DFT results

all-electron r2SCAN ΔSCF on r2SCAN+rVV10 geometries gives an O atom (bonded to C; the higher in binding energy of 2 such; one of 2 alike) of gaseous pentacarbonyliron (Fe(CO)5) (isolated molecule) an O 1s binding energy shift relative to O bonded to 2 H in gas-phase H$_2$O of 0.43 eV.

HSE06 ΔSCF gives an O atom (bonded to 1 Si at 1.63 Å, 1 Hf at 2.09 Å and 1 Zr at 2.33 Å; 3.2 Å from the defect's centre; at the interface) at an O vacancy with added H (charge 0; spin moment 1 μB; 0.7 Å into the orthorhombic Hf0.5Zr0.5O2 from the interface) in a stack of o-Hf$_{0.5}$Zr$_{0.5}$O$_2$(100)/a-SiO$_2$ heterostructure (remark: atoms' shifts narrowly missed their lab check; one small model of the interface; the alloy is an ordered stand-in; the mean of any spin-split line) an O 1s core-level binding-energy shift relative to the mean line inside the defect-free orthorhombic Hf$_{0.5}$Zr$_{0.5}$O$_2$ of 0.31 eV.